PBEsol predicts that spinel LiTi2O4 (Fd-3m, no. 227) has a spin moment of Ti of 0.00 μB.